Simulation summary

r2SCAN meta-GGA run on TiCr2MnO8 [Cm, no. 8] finished: mean nearest-neighbour (NN) distance of chromium for a coordination number of 5 = 1.876 Å, mean nearest-neighbour (NN) distance of titanium for a coordination number of 5 = 1.918 Å